TiNbC2 (R-3m), (11-20) surface, 4.6 Å film by DFT (PBEsol) -> work function Φ 4.0 eV